Simulation summary

HSE06 predicts that Fe4RuIrAl6 [I4/mmm] (remark: doubtful: the cell and its end members may not have kept one structure) has a mixing energy relative to Fe$_2$IrAl$_3$ and Fe$_2$RuAl$_3$ in the P4/mmm structure of -8.159 meV atom⁻¹.